Crystal, Space group, Theory, Volume [Å³/atom]
Ni₆CuAgAl₄, I4/mmm, PET-OMat-S (machine-learned potential), 12.3
MnNiSn, P63/mmc, PET-OMat-S (machine-learned potential), 15.2
Mg₂Y₂AgAu₃, I4mm, DFT (r2SCAN), 20.6
Fe₅Ir₄, I4/mmm, DFT (r2SCAN), 13.3